Calculated properties

r2SCAN+rVV10 run on HfSnO4 (space group P2/c, monoclinic) finished: calculated lowest direct bandgap = 4.22 eV
DFT (r2SCAN) run on HfNiGe (space group Pnma), (101) surface, no spin finished: workfunction = 3.90 eV